Mg3SSeTe (Imm2) by BLYP+D3(BJ) -> shear modulus (VRH average) 14.31 GPa, Hill-averaged Young's modulus 39.08 GPa, νH 0.366, vL (polycrystal) 4.560 km/s, vt (polycrystal) 2.097 km/s
orthorhombic CoPt6Mn5 (Cmmm, No. 65) by PET-OMat-S (machine-learned potential) -> shear modulus (VRH average) 73.17 GPa, Hill-averaged Young's modulus 188.3 GPa, νH 0.287, vL (polycrystal) 4.149 km/s, vt (polycrystal) 2.267 km/s, elastic Debye temperature θD 307.8 K
hexagonal Sr2AuCuP2 (P-6m2, No. 187) by PET-OMat-S (machine-learned potential) -> shear modulus (VRH average) 35.92 GPa, Hill-averaged Young's modulus 90.47 GPa, C11 132.5 GPa, C12 44.03 GPa, C13 38.02 GPa, C33 78.50 GPa
monoclinic TiHf2NbO8 (Cm, No. 8) by SevenNet-l3i5 (machine-learned potential) -> shear modulus (VRH average) 41.30 GPa, Hill-averaged Young's modulus 114.8 GPa, νH 0.390, vL (polycrystal) 5.973 km/s, vt (polycrystal) 2.536 km/s, elastic Debye temperature θD 358.6 K
monoclinic Co2Pt3Ni3 (Pm, No. 6) by EAM (force field) -> shear modulus (VRH average) 56.16 GPa, Hill-averaged Young's modulus 154.3 GPa, νH 0.374, vL (polycrystal) 4.309 km/s, vt (polycrystal) 1.934 km/s, elastic Debye temperature θD 282.5 K
trigonal Na2TiF6 (P-31m, No. 162), with the lattice vectors of Ag2TiF6 by PET-MAD-S 1.6+D3(BJ) (machine-learned potential) -> shear modulus (VRH average) 15.97 GPa, Hill-averaged Young's modulus 39.06 GPa, C11 40.32 GPa, C12 12.10 GPa, C13 12.83 GPa, C33 58.07 GPa
monoclinic MgAg2SiS2Se2 (C2, No. 5) by PET-MAD-S 1.6 (machine-learned potential) -> shear modulus (VRH average) 15.78 GPa, Hill-averaged Young's modulus 43.13 GPa, νH 0.367, vL (polycrystal) 4.142 km/s, vt (polycrystal) 1.899 km/s, elastic Debye temperature θD 223.2 K
orthorhombic CaY2Au2AgIn3 (Imm2, No. 44) by PET-MAD-S 1.6 (machine-learned potential) -> shear modulus (VRH average) 29.04 GPa, Hill-averaged Young's modulus 76.31 GPa, maximum zone-centre phonon frequency ω_max of the modelled cell 194.5 cm^-1, configurational energy (Amm2 ordering taken as zero) -2.278 meV atom⁻¹, νH 0.314, vL (polycrystal) 3.548 km/s